Calculated properties

TlCeIn2Cl6 in R3 by r2SCAN+U -> distance to the next valence band of its spin 0.73 eV, distance to the valence top of the other spin 0.72 eV
MgInUCl6 in P-31c, trigonal by r2SCAN+U -> distance to the next valence band of its spin 0.00 eV, distance to the valence top of the other spin 1.63 eV
Cs2LaCeS4 in P2/m, monoclinic by r2SCAN+rVV10 -> distance to the next valence band of its spin 1.95 eV, distance to the valence top of the other spin 2.03 eV
InCrCl2F in P4/mmm by r2SCAN+U -> distance to the next valence band of its spin 1.03 eV
Ba3Mn2HfO9 in P63/mmc by r2SCAN+U -> distance to the next valence band of its spin 0.00 eV
Li5USe5 in C2/m, monoclinic by DFT (r2SCAN) -> distance to the next valence band of its spin 0.00 eV
RbAgCoBr5 in C2/c, monoclinic by r2SCAN+U+rVV10 -> distance to the next valence band of its spin 0.00 eV
Cs2NiRh2Se4 in Fmmm by r2SCAN+rVV10 -> distance to the next valence band of its spin 0.00 eV
Ag2RuCl6 in P-1, triclinic by r2SCAN+rVV10 -> distance to the next valence band of its spin 0.26 eV
Li2LaNpO2Te2 in P4mm by DFT (r2SCAN) -> distance to the next valence band of its spin 0.03 eV
Sr2ZnIrO6 in P-1, triclinic by DFT (r2SCAN) -> distance to the next valence band of its spin 0.32 eV
TiCl3 in C2/c by r2SCAN+U+rVV10 -> distance to the next valence band of its spin 0.01 eV